bare (0001) face of ruthenium, reaction RuCpEt(CO)2 → Ru(C5H5)Et(CO)* + CO* (RuCpEt(CO)2 = dicarbonyl(cyclopentadienyl)(ethyl)ruthenium) at a full inhibitor layer of acetylacetone (enol) (bound by Hacac → C5H7O2* + ½ H2; 2.5 per nm²), less one molecule per cell,, supercell area of 1.57 nm² / optB88-vdW//r²SCAN+rVV10 (remark: not checked against measurements) / reaction energy from the separated reactants to the adsorbed products -1.08 eV
the reaction Mo(CH3)F5* → MoF5* + CH3* on Mo(321) / optB88-vdW//rev-vdW-DF2 (remark: this method puts whole depositions too far uphill) / reaction energy with each species adsorbed separately -1.62 eV
the reaction COOH* → CO* + OH* on N/Ti-terminated TiN(100) / rev-vdW-DF2 (remark: not checked against measurements) / reaction energy with each species adsorbed separately -0.38 eV
model SiOCH: methylated a-SiO₂, 2.8 Si-CH₃ nm⁻², 1.4 OH nm⁻², reaction O-H* + SiMe3(OMe) → O-SiMe3* + MeOH (SiMe3(OMe) = methoxytrimethylsilane), supercell area of 1.45 nm² / HSE06-D3(BJ)//r²SCAN+rVV10 (remark: not checked against measurements; one patch of a glass that a learned potential made; the slab may have a lower form) / reaction energy from the separated reactants to the adsorbed products -0.98 eV / overall reaction energy, separated reactants to separated products -0.56 eV / energy required to desorb the gaseous product 0.42 eV
cyclo[CH₂CH₂CH₂CH₂CH₂]* → cyclo[CH₂CH₂CH₂CH₂CH]* + H* on Ir(111) / RPBE//rev-vdW-DF2 (remark: not checked against measurements) / reaction energy with each species adsorbed separately 0.25 eV